Simulation summary

crystal; space group; case; theory; remark; effective mass of electrons [m₀]
PbSrBa2S4; P2/m, no. 10; -; DFT-LDA; doubtful; 0.47
Mg2CsI5; C2, no. 5; -; HSE12+SOC; -; 0.33
chalcopyrite CuBSe2; -; (100)-plane biaxial strain: +1%; DFT (PBEsol); -; 0.43
C4H24Cl2N8NiO8Se4; P-1, no. 2; in the unit cell of C4H24Cl2N8NiO8S4; HSE06 hybrid DFT; -; 0.99
C6H18AlCl3N2; Pnma, no. 62; -; optB88-vdW; doubtful: the result may have an error that comes from the set-up or the analysis; 1.35
tetragonal SrZrO3; I4/mcm; at 6 GPa; r2SCAN meta-GGA; -; 0.69
ordered Hf0.75Zr0.25S2; R-3m, no. 166; -; optB88-vdW; -; 0.49
HgAgSI; Pmma, no. 51; (001)-plane biaxial strain: +0.8%; r2SCAN meta-GGA; -; 0.26